Q: What does optB88-vdW give for Co$_{3}$Pt$_{3}$Cu (Cm)?
A: The net magnetization is 0.90 μ_B/atom.